Simulation summary

Within r2SCAN meta-GGA, BaNi₂Ge₂ in C2/m is found to have a Fermi-level DOS projected onto Ba 5d orbitals (per eV per Ba atom) of 0.24, a Fermi-level DOS projected onto Ni 3d orbitals (per eV per Ni atom) of 0.43, a Fermi-level DOS projected onto Ge 4s orbitals (per eV per Ge atom) of 0.037 and a Fermi-level DOS projected onto Ge 4p orbitals (per eV per Ge atom) of 0.28.
Within r2SCAN+U shifted to the HSE06 gap, Na2PbNiF8 in Cmmm is found to have a refractive index n (λ → ∞) of 1.51, an ε∞ of 2.29, a n at 589 nm of 1.54, a birefringence Δn at long wavelengths of 0.085, a double refraction for 589 nm light of 0.105 and an Abbe number (νd) of 22.
Within r2SCAN+U, TiTa3O6 in R-3 is found to have a shear modulus of 83.3 GPa, a Young's modulus of 215 GPa, a transverse contraction ratio of 0.29, a density ρ of 8.75 g/cm³, a bulk modulus B of 171 GPa and an elastic anisotropy index Aᵁ of 0.72.
Within r2SCAN meta-GGA, Pd₄PtSn in Cmmm is found to have an intensity reflection coefficient at 450 nm of 57 %, an intensity reflection coefficient at 550 nm of 60 %, an intensity reflection coefficient at 633 nm of 63 % and an intensity reflection coefficient at 650 nm of 64 %.